Simulation summary

Q: What does rev-vdW-DF2 give for an ordered monolayer of the phosphonic acid C18H39O3P (R-PO(OH)2 → RPO3H* + ½ H2, R = octadecyl) on bare tetragonal W2N(001), of the β-Mo2N type (3.64 molecules per nm², 2 per cell) (remark: this kind of calculation missed its lab check; such changes were mostly too negative)?
A: The overlayer-induced change in work function ΔW is -1.95 eV.

Q: What does r2SCAN with half a core hole give for an O atom (neighbours In at 2.12 Å (which has 6 O), In at 2.19 Å (5 O), In at 2.27 Å (6 O)) in amorphous In-Zn mixed oxide with a molar In-to-Zn ratio of 5:1 (melt-quench model no. 4, without defects, 1 eV smearing, energy calibration from the experimental ZnO peak position) (remark: not checked against measurements; a learned potential made the glass)?
A: The O K-edge XAS peak cross-section (1st of 2 peaks) is 1.01 Mb and the O K-edge absorption cross section at the 2nd of 2 peaks is 1.27 Mb.

Task: estimate the PBEsol ΔSCF on r2SCAN+rVV10 geometries result for a C atom (in C12H14Hf; bonded to 3 C and Hf; C-C 1.41 to 1.49 Å, C-Hf 2.61 Å) of the adsorbed product of the step O-H* + O-Hf(MeCp)2(OMe)* → (O)2Hf(MeCp)2* + MeOH (earlier: Hf(MeCp)2Me(OMe) binds at O-H and loses Me as CH4) on hydroxylated monoclinic HfO2(-111), with 2.3 terminal OH and 2.3 bridging OH per nm² (coverage 0.76 per nm²) (remark: not checked against measurements; the product may have lower forms).
Answer: core-level C 1s binding-energy shift (relative to C bonded to 3 C and Hf in gaseous Hf(MeCp)2Me(OMe)) 0.04 eV

Task: estimate the r2SCAN on HSE06 geometries result for the hafnium–magnesium complex (Hf_In–Mg_In) in bixbyite diindium trioxide (#206) (charge +1, spin 1/2, on the In site with 6 O at a mean 2.18 Å and the In site with 6 O at a mean 2.19 Å, about C1 symmetry, nucleus: Mg with 6 O at 2.12 to 2.20 Å, part of the defect, 2.18 Å from the atom with the most spin).
Answer: ²⁵Mg quadrupolar coupling constant CQ 5.69 MHz and net spin within the atom's Voronoi cell -0.005 electrons

Task: estimate the r2SCAN+rVV10//rev-vdW-DF2 result for the reaction Ru(cymene)(tmm)* → Ru(cymene)* + tmm* on Ru(0001) precovered with 7.5 O per nm² (1.59 nm² cell, cymene: p-cymene, tmm: trimethylenemethane) (remark: the same calculation in rev-vdW-DF2 missed its lab check on clean surfaces' barriers; the clean surface's value is doubtful; only an estimate, as no saddle converged; it binds differently on the clean surface).
Answer: change in transition-state energy from the clean surface, with both energies relative to the gas -0.76 eV

Q: What does HSE06 on r2SCAN geometries give for an H atom (neighbours Zn at 1.63 Å (which has 3 O), Zn at 1.68 Å (4 O); nearest O at 2.56 and 2.79 Å) at an O vacancy holding one H (charge 0; as H on metal; the missing O was bonded to 2 In and 2 Zn; nearest metals Zn at 1.7 Å, Zn at 1.8 Å, Ga at 2.7 Å, In at 2.7 Å and Ga at 3.3 Å) in InGaZnO4 (amorphous, quench rate = 270 K/ps) (remark: not checked against measurements; a learned potential made the glass; it may ionize in a larger cell; this form is never the stable one in HSE06)?
A: The ¹H isotropic hyperfine coupling constant is 7.3 MHz, the A_min(¹H) (hyperfine principal value of smallest magnitude) is 6.4 MHz, the A_mid(¹H) (hyperfine principal value of intermediate magnitude) is 6.6 MHz and the largest-magnitude principal value of the ¹H hyperfine tensor is 8.9 MHz.

Task: estimate the LAK with a full core hole on r2SCAN geometries result for the mean spectrum of 8 random O atoms in amorphous In-Zn mixed oxide with a molar In-to-Zn ratio of 1:2 (melt-quench model no. 3, without defects, 1 eV smearing, energy calibration from the experimental ZnO peak position) (remark: not checked against measurements; a learned potential made the glass).
Answer: O K-edge XANES peak cross-section (only peak) 0.98 Mb

Q: What does r2SCAN ΔSCF give for an O atom (of a hydroxyl; neighbours Ga at 1.93 Å (which has 5 O), In at 2.30 Å (6 O); H at 0.967 Å; 0.97 Å from the defect) at interstitial H (charge +1; as a hydroxyl; nearest metals Ga at 2.4 Å, In at 2.8 Å, Ga at 2.8 Å, Ga at 3.0 Å and In at 3.1 Å) in amorphous 1:4:1 indium-gallium-zinc oxide (remark: a learned potential made the glass; without the cell's charged background, about 0.2 eV higher per unit of positive charge)?
A: The O 1s core-level binding energy shift relative to the O average in the defect-free film is 1.39 eV.

Q: What does RPBE//rev-vdW-DF2 give for OH adsorbed on Mo(110) precovered with 1.1 PhMe per nm² (simulation cell of 1.75 nm² in the surface plane) (remark: the same calculation in rev-vdW-DF2 missed its lab check on clean surfaces; the clean surface's cell may differ in width)?
A: The shift in adsorption energy vs. the clean surface (positive if weaker) is 0.06 eV.

Task: estimate the GGA-PBEsol result for the band of the bend of CH bonded to two C and Hf (the 2nd highest in wavenumber of 6 such; one mode per cell) at the reacting site before the step O-Hf(C5H5)(NMe2)(OH)* + H2O → O-Hf(C5H5)(OH)2* + HNMe2 (earlier: HfCp(NMe2)3 binds at O-H and loses NMe2 as HNMe2, then H2O replaces the grafted group's NMe2 with OH, releasing HNMe2) on low-cristobalite SiO2(101) (single-silanol coverage: 4.9 nm⁻²) (lateral cell size 1.6 nm²) (remark: not checked against measurements; rough, from few k-points).
Answer: in-plane IR intensity per cell (x + y) 1.7 km/mol

Q: What does TASK give for a near-interface V_N–F defect in the SiO2/GaN(1-100) stack (at a depth of 0.5 Å in the GaN from interface 1) (remark: one site in one model; shallow levels aren't counted)?
A: The stable charge state at the VBM of GaN is 2 e and the stable defect charge state at EF = EC of GaN is 0.00 e.

Task: estimate the HSE06 result for Bi on Si's site next to Pt on Si's site in diamond cubic Si (Fd-3m) (net spin 1 μB at charge 0 and 0 μB at charge -1, in a metastable form at charge -1) (remark: the spin is unsure).
Answer: configuration-coordinate difference ΔQ between the q = 0 and q = -1 equilibrium geometries 1.46 amu^½ Å and largest single-atom relaxation between charge states 0 and -1 0.08 Å

Q: What does r²SCAN give for an O atom (bonded to 2 Ga and 1 Zn; 3.17 Å from the defect) at an O vacancy (charge 0; the missing O was bonded to 2 Ga and 1 Zn; nearest metals Ga at 1.4 Å, Ga at 1.7 Å, Zn at 2.3 Å, Ga at 3.1 Å and Ga at 3.1 Å) in amorphous Ga-Zn mixed oxide with a molar Ga-to-Zn ratio of 2:1 (remark: not checked against measurements; a learned potential made the glass; with the core hole its sign may differ)?
A: The initial-state oxygen 1s core-electron binding energy minus its mean value in the film without defects is -0.44 eV and the initial-state chemical shift of the O 1s XPS binding energy from the same atom's defect-free value is 0.20 eV.

Q: What does optB88-vdW//rev-vdW-DF2 give for Ir(C2H4)2 on the (100) surface of iridium (remark: the same calculation in rev-vdW-DF2 missed its lab check; a bond is so stretched that an adsorbate may be little more than its pieces)?
A: The ΔEf (vs. Ir(s), CH4(g), H2(g)) is 2.17 eV.

Q: What does rev-vdW-DF2 give for the reaction Hf(CH3O)(MeCp)2(CH3)(g) + SiH3CH3(g) → HfSi(s) + 2 cyclo[C(CH2)CHCHCHCH](g) + HCHO(g) + 2 H2(g) + 2 CH4(g) (remark: this method missed its lab check, putting depositions too far uphill)?
A: The electronic energy of reaction is 4.66 eV, the reaction free energy at 200 °C with each gas at 1 bar is 1.06 eV, the reaction free energy at 300 °C with each gas at 1 bar is 0.41 eV and the reaction free energy at 400 °C with each gas at 1 bar is -0.25 eV.

Q: What does ωB97X-D3(BJ) give for the gas-phase ligand exchange NbF5 + GeH4 → NbHF4 + GeH3F?
A: The ΔrS(298 K, 1 bar) is 24.3 J/(mol K) and the ZPE correction to ΔH_rxn is 2.5 kJ/mol.

Q: What does r²SCAN give for a freestanding 0.72-nm-thick (0001)-oriented thin film of tantalum(III) nitride (#187) (5 atomic layers thick, Ta-terminated top and bottom, top side covered with 6.7 ordered H adatoms per nm²) (remark: magnetic here, unlike the bulk, perhaps spuriously; not relaxed again in its lowest spin state)?
A: The relaxed interlayer distance between layers 1 and 2 from the top is 1.451 Å, the relaxed interlayer distance between layers 2 and 3 from the top is 1.439 Å and the relaxed interlayer distance between layers 3 and 4 from the top is 1.414 Å.

Task: estimate the B3LYP-D4/C-PCM with no outer waters result for the [Sb(H3SiO4)(OH)5]⁻ anion in water (octahedral, singlet, ligand bound by 1 O, protonated at O ×3; ligand, in any protonation state: silicate).
Answer: largest harmonic vibrational wave number ν̃ 3816 cm⁻¹

Q: What does PBEsol on rescaled r2SCAN geometries give for a freestanding [0001]-oriented nanowire, 0.87 nm in diameter, of tantalum disilicide (#180) (27-atom Ta9Si18 repeat unit, axial transport at 300 K) (remark: not checked against measurements; partly reconstructed from the ideal cut)?
A: The ballistic quantum conductance at ΔEF = -0.2 eV is 1.58 G₀, the ballistic quantum conductance at ΔEF = -0.1 eV is 1.71 G₀, the ballistic quantum conductance at ΔEF = +0.1 eV is 1.54 G₀ and the ballistic quantum conductance at ΔEF = +0.2 eV is 1.54 G₀.

Task: estimate the r²SCAN result for a Si dangling bond (backed by two O and one Si) with added O near the interface of SiO2 on Si(001) (model 2) (0.9 Å into the amorphous SiO2 from interface 1) (remark: one site in one model; shallow levels aren't counted; a lower structure may be missing; the passivant also bonds to other atoms).
Answer: energetically favored charge state with EF at the VBM of silicon 1 e and thermodynamically stable charge state for EF at the Si CBM -1 e

Task: estimate the RPBE-D3//r2SCAN+rVV10 result for InMe3 adsorbed on fluorinated wurtzite ZnO(0001), with 5.6 bridging F per nm² (coverage 0.92 per nm², reacted: split into InC2H6 (on F) and CH3 (on Zn), 1 In-C bond opened) (remark: not checked against measurements; the slab has an unscreened polarization field; other products may be lower).
Answer: reactive adsorption energy relative to the gas-phase molecule (negative = exothermic) -2.12 eV

Q: What does r2SCAN+rVV10 give for the band of the O-H stretch of weakly hydrogen-bonded OH bonded to two Al (the lower in wavenumber of 2 such; one mode per cell) at the reacting site before the step O-SiMe3* + Al2Me6 → O-Al2Me5* + SiMe4 (earlier: SiMe3(NMe2) binds at O-H and loses NMe2 as HNMe2) on hydroxylated α-Al2O3(0001) (15.3 bridging OH/nm²) (lateral cell size 1.4 nm²)?
A: The mean bond distance of the stretching bonds is 0.957 Å, the Cartesian IFC between the bonded atoms in the bond direction is 50.4 eV/Å² and the hydrogen-bonded H···C separation is 2.28 Å.

Q: What does HISS give for a Si dangling bond (backed by two Si and one Ge, a centre of the Pb family) with added NH2 near the interface of SiO2 on Si0.75Ge0.25(001) coherently strained to Si (at a depth of 0.9 Å in the Si0.75Ge0.25 from interface 1) (remark: one site in one model; the site was built around H, so may be tight; a lower structure may be missing; not checked against measurements)?
A: The ΔE_rxn for passivation against N2 and H2 molecules at a mid-gap EF of Si0.75Ge0.25 (negative exothermic) is -2.45 eV and the passivation energy ΔE_pass with NH3 as precursor and 1/2 H2 as by-product (negative = exothermic), EF at midgap of Si0.75Ge0.25 is -1.22 eV.

Q: What does GGA-PBEsol give for a freestanding [111]-oriented nanowire, 0.47 nm in diameter, of nickel (#225) (10 atoms per unit cell) (remark: not checked against measurements)?
A: The excess energy with respect to bulk at 0 K is 1.585 eV per atom and the excess energy normalized by the nominal surface area at 0 K is 2.87 J m-2.

Q: What does rev-vdW-DF2 give for adsorbed Si(CH3)(CHCH2) splitting into adsorbed SiCHCH2 and CH3 on θ-CuAl2(101) (Al/Cu-terminated) (remark: not checked against measurements; the surface itself rearranges)?
A: The ΔrE for separately adsorbed species is 0.14 eV.

Task: estimate the r2SCAN+rVV10 with HSE06 band edges result for a boron-on-molybdenum substitution (B_Mo) in alpha-molybdic anhydride (#62) (at the chemical-potential limit giving the lowest formation energy, Δμ(B) = -4.79 eV, Δμ(Mo) = -4.98 eV (elemental references)) (remark: not checked against measurements).
Answer: defect formation energy at mid-gap 3.72 eV

Task: estimate the r2SCAN ΔSCF result for a Zn atom (neighbours O at 1.90, 2.03, 2.04 and 2.05 Å; nearest metal Zn at 2.79 Å; 3.89 Å from the defect) at interstitial H (charge +1; as a hydroxyl; nearest metals Ga at 2.4 Å, Zn at 2.6 Å, Ga at 3.2 Å, Zn at 3.4 Å and Zn at 3.6 Å) in amorphous Ga-Zn mixed oxide with a molar Ga-to-Zn ratio of 1:1 (remark: not checked against measurements; a learned potential made the glass; includes a lasting rearrangement of the glass; without the cell's charged background, about 0.2 eV higher per unit of positive charge).
Answer: Zn 2p core-level binding energy shift relative to the Zn average in the defect-free film 0.02 eV

Q: What does HSE06 give for an As DB (neighbors: 2 Ga, 1 Al) near the Al2O3/GaAs(001) interface (As-terminated GaAs) (1.0 Å into the GaAs from interface 2, the lower As-terminated (001) face of GaAs against Al2O3, total charge 0, reaction: As-H + H′2 → As-H′ + HH′) (remark: one path at one site in one model; not checked against measurements)?
A: The energy of the initial state with respect to a lone neutral passivated site and a free H2 molecule is 0.40 eV and the ΔE of the final state (reference: passivated site alone at q = 0 and free H2) is 0.22 eV.

Q: What does PBEsol ΔSCF on HSE06 geometries give for an In atom (bonded to 5 O at 2.07 to 2.18 Å; 2.6 Å from the defect's centre; 2.4 Å into the amorphous In2O3 from the interface) at an O vacancy (charge +2; at the interface) in a stack of amorphous HfO2 film on amorphous In2O3 (remark: atoms' shifts narrowly missed their lab check; one small model of the interface; includes a wider rearrangement of the stack)?
A: The In 3d chemical shift relative to the same atom in the absence of the defect is 0.39 eV, the In 3d binding-energy shift excluding final-state screening, vs. the same atom with no defect is 0.41 eV and the final-state component of the In 3d CLS vs. the same atom in the defect-free cell is -0.02 eV.

Task: estimate the ωB97M-V/C-PCM//B3LYP-D4 result for the Sn(OH)3–OIn(OH)2(H2O) model cluster of an In-, Ga-, Zn- or Sn-containing oxide (e.g. IGZO, ITO) undergoing Sn–O bond cleavage by OH⁻ in water (extra explicit H2O: 3, etchant: 1 mol/L, reaction type: hydrolysis) (remark: this method missed its lab check; the change with temperature is unreliable; the metal has fewer neighbors than in many solids, so may react far more easily than its film; the metal may hold too few waters; ωB97M-V's barriers on metals are below measured ones; forms with a further bridge, which can be much lower, were left out).
Answer: per-bond log10 TST rate (rate in s⁻¹) for 1 M etchant at T = 80 °C 5.3

Task: estimate the rev-vdW-DF2 result for an isolated V atom adsorbed on the basal plane of single-layer 1T-HfS2 (remark: the same calculation in r2SCAN+rVV10 missed its lab check on metal adatoms).
Answer: energy of adsorption from the free atom (negative for stable adsorption) -3.890 eV

Q: What does r2SCAN+rVV10 on rev-vdW-DF2 geometries give for an ordered monolayer of the thiol C18H38S (R-SH → RS* + ½ H2, R = octadecyl) on pristine NiAl(110) (remark: not checked against measurements; a small difference, which magnifies errors)?
A: The energy change per molecule added on taking the packing density from 3.46 to 4.33 per nm² (negative if energy is released) is -2.5 eV.